First-principles data

When antipolar HfO2, orthorhombic, SG 61 (Pbca) (coherent with the (001) plane of the polar phase at +3% biaxial strain, in its own most stable orientation) is calculated with HSE06 on r2SCAN+rVV10 geometries (remark: not checked against measurements), the highest occupied energy level vs. that of the ferroelectric Pca2_1 film, aligned on the anions is -0.04 eV and the conduction band minimum relative to that of the polar Pca21 film (aligned at the anions) is -0.37 eV.
We ran HSE06 on r2SCAN+rVV10 geometries on monoclinic (P21/c) ZrO2 with Y on 6.25% of the cation sites and compensating vacancies on 1.56% of the O sites (clamped to the polar phase's (001) plane at -2% biaxial strain, in its own lowest orientation, one quasi-random Zr30Y2O63 cell) (remark: not checked against measurements) and found that its highest occupied energy level vs. that of the ferroelectric Pca2_1 film, aligned on the anions is -0.14 eV and its conduction band minimum relative to that of the polar Pca21 film (aligned at the anions) is 0.19 eV.
When antipolar orthorhombic (Pbca) ZrO2 with Ti on 6.25% of the cation sites (clamped to the polar phase's (001) plane at 0% biaxial strain, in its own lowest orientation, one quasi-random Zr30Ti2O64 cell) is calculated with HSE06 on r2SCAN+rVV10 geometries (remark: not checked against measurements), the highest occupied energy level vs. that of the ferroelectric Pca2_1 film, aligned on the anions is -0.12 eV and the conduction band minimum relative to that of the polar Pca21 film (aligned at the anions) is -0.14 eV.
When polar orthorhombic (Pca21) ZrO2 with Ge on 6.25% of the cation sites (clamped to the polar phase's (001) plane at -1% biaxial strain, in its own lowest orientation, one quasi-random Zr30Ge2O64 cell) is calculated with HSE06 on r2SCAN+rVV10 geometries (remark: not checked against measurements), the highest occupied energy level vs. that of the ferroelectric Pca2_1 film, aligned on the anions is 0.00 eV and the conduction band minimum relative to that of the polar Pca21 film (aligned at the anions) is 0.00 eV.
We ran HSE06 on r2SCAN+rVV10 geometries on orthorhombic (oIII, Pca2_1) HfO2 with 3.12% of its oxygen sites left vacant without charge compensation (in-plane lattice fixed to that of the (111)-oriented polar phase under -2% biaxial strain, own lowest-energy orientation, Hf32O62 supercell) (remark: not checked against measurements) and found that its highest occupied energy level vs. that of the ferroelectric Pca2_1 film, aligned on the anions is 0.00 eV and its conduction band minimum relative to that of the polar Pca21 film (aligned at the anions) is 0.00 eV.
When Si-substituted Pca2₁ Hf0.5Zr0.5O2, 6.25% of cation sites (in-plane cell vectors of the polar phase's (111) plane scaled by -2% biaxial strain, own orientation of lowest energy, one special quasi-random Hf15Zr15Si2O64 cell) is calculated with HSE06 on r2SCAN+rVV10 geometries (remark: not checked against measurements), the highest occupied energy level vs. that of the ferroelectric Pca2_1 film, aligned on the anions is 0.00 eV and the conduction band minimum relative to that of the polar Pca21 film (aligned at the anions) is 0.00 eV.
We ran HSE06 on r2SCAN+rVV10 geometries on ZrO2 + 3.12 at.% Ca (cation basis), orthorhombic Pbca, antipolar, with 1.56% of O sites empty to balance the dopant charge (in-plane cell vectors of the polar phase's (001) plane scaled by 0% biaxial strain, own orientation of lowest energy, one special quasi-random Zr31CaO63 cell) (remark: not checked against measurements) and found that its highest occupied energy level vs. that of the ferroelectric Pca2_1 film, aligned on the anions is -0.10 eV and its conduction band minimum relative to that of the polar Pca21 film (aligned at the anions) is 0.07 eV.
We ran HSE06 on r2SCAN+rVV10 geometries on tetragonal (P42/nmc) ZrO2 co-doped with 6.25 at.% Y and 6.25 at.% Ta (cation basis) (in-plane cell vectors of the polar phase's (001) plane scaled by 0% biaxial strain, own orientation of lowest energy, one special quasi-random Zr28Y2Ta2O64 cell) (remark: not checked against measurements) and found that its highest occupied energy level vs. that of the ferroelectric Pca2_1 film, aligned on the anions is -0.16 eV and its conduction band minimum relative to that of the polar Pca21 film (aligned at the anions) is 0.13 eV.
When Pca2₁ HfO2 with 3.12% Mg on cation sites, compensated by vacancies on 1.56% of O sites (in-plane cell vectors of the polar phase's (001) plane scaled by -2% biaxial strain, own orientation of lowest energy, one special quasi-random Hf31MgO63 cell) is calculated with HSE06 on r2SCAN+rVV10 geometries (remark: not checked against measurements), the highest occupied energy level vs. that of the ferroelectric Pca2_1 film, aligned on the anions is -0.06 eV and the conduction band minimum relative to that of the polar Pca21 film (aligned at the anions) is -0.04 eV.
When t-phase ZrO2 (space group P42/nmc) with 6.25 cation% Si (in-plane cell vectors of the polar phase's (111) plane scaled by -1% biaxial strain, own orientation of lowest energy, one special quasi-random Zr30Si2O64 cell) is calculated with HSE06 on r2SCAN+rVV10 geometries (remark: not checked against measurements), the highest occupied energy level vs. that of the ferroelectric Pca2_1 film, aligned on the anions is -0.15 eV and the conduction band minimum relative to that of the polar Pca21 film (aligned at the anions) is 0.13 eV.
We ran HSE06 on r2SCAN+rVV10 geometries on tetragonal (P42/nmc) ZrO2 with Ba on 3.12% of the cation sites and compensating vacancies on 1.56% of the O sites (clamped to the polar phase's (111) plane at +1% biaxial strain, in its own lowest orientation, one quasi-random Zr31BaO63 cell) (remark: not checked against measurements; the tetragonal cell is distorted, and is tetragonal only on average) and found that its highest occupied energy level vs. that of the ferroelectric Pca2_1 film, aligned on the anions is 0.18 eV and its conduction band minimum relative to that of the polar Pca21 film (aligned at the anions) is 0.11 eV.
When tetragonal (P42/nmc) Hf0.5Zr0.5O2 with Al on 6.25% of the cation sites and compensating vacancies on 1.56% of the O sites (clamped to the polar phase's (001) plane at 0% biaxial strain, in its own lowest orientation, one quasi-random Hf15Zr15Al2O63 cell) is calculated with HSE06 on r2SCAN+rVV10 geometries (remark: not checked against measurements; the tetragonal cell is distorted, and is tetragonal only on average), the highest occupied energy level vs. that of the ferroelectric Pca2_1 film, aligned on the anions is -0.11 eV and the conduction band minimum relative to that of the polar Pca21 film (aligned at the anions) is 0.36 eV.
We ran HSE06 on r2SCAN+rVV10 geometries on Pca2₁ HfO2 with 3.12% Sr on cation sites, compensated by vacancies on 1.56% of O sites (in-plane cell vectors of the polar phase's (001) plane scaled by -1% biaxial strain, own orientation of lowest energy, one special quasi-random Hf31SrO63 cell) (remark: not checked against measurements) and found that its highest occupied energy level vs. that of the ferroelectric Pca2_1 film, aligned on the anions is 0.00 eV and its conduction band minimum relative to that of the polar Pca21 film (aligned at the anions) is 0.00 eV.
When Ti-doped m-Hf0.5Zr0.5O2 (P21/c), 6.25 cat% Ti (in-plane cell vectors of the polar phase's (001) plane scaled by +1% biaxial strain, own orientation of lowest energy, one special quasi-random Hf15Zr15Ti2O64 cell) is calculated with HSE06 on r2SCAN+rVV10 geometries (remark: not checked against measurements), the highest occupied energy level vs. that of the ferroelectric Pca2_1 film, aligned on the anions is -0.04 eV and the conduction band minimum relative to that of the polar Pca21 film (aligned at the anions) is -0.03 eV.
We ran HSE06 on r2SCAN+rVV10 geometries on monoclinic (P21/c) Hf0.5Zr0.5O2 with Ge on 6.25% of the cation sites (clamped to the polar phase's (111) plane at +1% biaxial strain, in its own lowest orientation, one quasi-random Hf15Zr15Ge2O64 cell) (remark: not checked against measurements; the monoclinic phase is strongly distorted) and found that its highest occupied energy level vs. that of the ferroelectric Pca2_1 film, aligned on the anions is -0.15 eV and its conduction band minimum relative to that of the polar Pca21 film (aligned at the anions) is -0.04 eV.
We ran HSE06 on r2SCAN+rVV10 geometries on Hf0.5Zr0.5O2 + 6.25 at.% Y (cation basis), orthorhombic Pbca, antipolar, with 1.56% of O sites empty to balance the dopant charge (in-plane cell vectors of the polar phase's (111) plane scaled by 0% biaxial strain, own orientation of lowest energy, one special quasi-random Hf15Zr15Y2O63 cell) (remark: not checked against measurements) and found that its highest occupied energy level vs. that of the ferroelectric Pca2_1 film, aligned on the anions is -0.10 eV and its conduction band minimum relative to that of the polar Pca21 film (aligned at the anions) is 0.05 eV.
We ran HSE06 on r2SCAN+rVV10 geometries on polar orthorhombic (Pca21) HfO2 with Al on 6.25% of the cation sites and compensating vacancies on 1.56% of the O sites (clamped to the polar phase's (111) plane at -2% biaxial strain, in its own lowest orientation, one quasi-random Hf30Al2O63 cell) (remark: not checked against measurements; the polar phase is strongly distorted; the best-oriented polar phase is strongly distorted) and found that its highest occupied energy level vs. that of the ferroelectric Pca2_1 film, aligned on the anions is 0.00 eV and its conduction band minimum relative to that of the polar Pca21 film (aligned at the anions) is 0.00 eV.
When La-doped m-Hf0.5Zr0.5O2 (P21/c), 6.25 cat% La, with 1.56% compensating O vacancies (in-plane cell vectors of the polar phase's (001) plane scaled by -2% biaxial strain, own orientation of lowest energy, one special quasi-random Hf15Zr15La2O63 cell) is calculated with HSE06 on r2SCAN+rVV10 geometries (remark: not checked against measurements), the highest occupied energy level vs. that of the ferroelectric Pca2_1 film, aligned on the anions is -0.02 eV and the conduction band minimum relative to that of the polar Pca21 film (aligned at the anions) is -0.07 eV.
We ran HSE06 on r2SCAN+rVV10 geometries on antipolar orthorhombic (Pbca) ZrO2 (clamped to the polar phase's (001) plane at 0% biaxial strain, in its own lowest orientation) (remark: not checked against measurements) and found that its highest occupied energy level vs. that of the ferroelectric Pca2_1 film, aligned on the anions is -0.13 eV and its conduction band minimum relative to that of the polar Pca21 film (aligned at the anions) is -0.15 eV.
When Ce-substituted Pca2₁ ZrO2, 6.25% of cation sites (in-plane cell vectors of the polar phase's (111) plane scaled by -1% biaxial strain, own orientation of lowest energy, one special quasi-random Zr30Ce2O64 cell) is calculated with HSE06 on r2SCAN+rVV10 geometries (remark: not checked against measurements), the highest occupied energy level vs. that of the ferroelectric Pca2_1 film, aligned on the anions is 0.00 eV and the conduction band minimum relative to that of the polar Pca21 film (aligned at the anions) is 0.00 eV.
We ran HSE06 on r2SCAN+rVV10 geometries on Hf0.5Zr0.5O2 + 6.25 at.% Sc (cation basis), orthorhombic Pbca, antipolar, with 1.56% of O sites empty to balance the dopant charge (in-plane cell vectors of the polar phase's (111) plane scaled by -1% biaxial strain, own orientation of lowest energy, one special quasi-random Hf15Zr15Sc2O63 cell) (remark: not checked against measurements) and found that its highest occupied energy level vs. that of the ferroelectric Pca2_1 film, aligned on the anions is -0.10 eV and its conduction band minimum relative to that of the polar Pca21 film (aligned at the anions) is -0.03 eV.
We ran HSE06 on r2SCAN+rVV10 geometries on antipolar orthorhombic (Pbca) ZrO2 with Mg on 3.12% of the cation sites and compensating vacancies on 1.56% of the O sites (clamped to the polar phase's (001) plane at +2% biaxial strain, in its own lowest orientation, one quasi-random Zr31MgO63 cell) (remark: not checked against measurements) and found that its highest occupied energy level vs. that of the ferroelectric Pca2_1 film, aligned on the anions is -0.09 eV and its conduction band minimum relative to that of the polar Pca21 film (aligned at the anions) is 0.04 eV.
We ran HSE06 on r2SCAN+rVV10 geometries on antipolar o-HfO2 (Pbca) with Ce substituted at 6.25% of the cation sites (in-plane cell vectors of the polar phase's (111) plane scaled by -1% biaxial strain, own orientation of lowest energy, one special quasi-random Hf30Ce2O64 cell) (remark: not checked against measurements) and found that its highest occupied energy level vs. that of the ferroelectric Pca2_1 film, aligned on the anions is -0.12 eV and its conduction band minimum relative to that of the polar Pca21 film (aligned at the anions) is 0.04 eV.
We ran HSE06 on r2SCAN+rVV10 geometries on HfO2 in the orthorhombic Pbcn structure with 6.25% Ti substitution on the cation sublattice (in-plane cell vectors of the polar phase's (001) plane scaled by -2% biaxial strain, own orientation of lowest energy, one special quasi-random Hf30Ti2O64 cell) (remark: not checked against measurements) and found that its highest occupied energy level vs. that of the ferroelectric Pca2_1 film, aligned on the anions is -0.45 eV and its conduction band minimum relative to that of the polar Pca21 film (aligned at the anions) is 0.17 eV.